Ca2CdSb (Amm2), on the lattice of Ca2GaSb | LAK | electronic density of states near the Fermi level (within about 0.2 eV): 0.205 states/eV per atom | mean magnitude of the group velocity on the Fermi surface: 5.874 10⁵ m/s
AuAg2Cd (Fm-3m) | vdW-DF-cx | electronic density of states near the Fermi level (within about 0.2 eV): 0.274 states/eV per atom | mean magnitude of the group velocity on the Fermi surface: 13.64 10⁵ m/s